## hexagonal LaInS2 [P63/mmc, #194]
MACE-MPA-0 (machine-learned potential) results
remark: without LO-TO splitting
highest phonon wavenumber at q = 0 (without LO–TO splitting): 258 cm⁻¹

## rhombohedral BaSrZnSi [R3m, #160]
PBEsol+SOC results
calculated bandgap: 0.00 eV